Simulation summary

We ran HSE06 hybrid DFT on the (010) surface of Pb4SSe3 [C2/m] (4.3 Å film) and found that its electron affinity is 2.97 eV.
When Se$_\text{Br}$ (next to 3 Pb) in a sheet of Pb$_{2}$CaBr$_{6}$ (1 out of 18) is calculated with DFT (PBEsol), the electron affinity is 6.32 eV.